r2SCAN gives a neutral H interstitial in RuCu4Al5 in Cm (30-atom cell) a maximum change in position of a host atom of 0.158 angstrom.
r2SCAN gives the Xe$_{i}$ (q = 0) defect in Ti$_{3}$TaC$_{2}$ in R-3m (24-atom host supercell) a maximum change in position of a host atom of 0.361 angstrom.
r2SCAN predicts that the H$_{i}$ (q = 0) defect in HfTi$_{2}$N$_{3}$ in P-1 (24-atom host supercell) has a maximum change in position of a host atom of 0.160 angstrom.
HSE06 predicts that the H$_{i}$ (q = 0) defect in Li$_{2}$CaHfF$_{8}$ in I-4 (24-atom host supercell) has a maximum change in position of a host atom of 0.103 angstrom.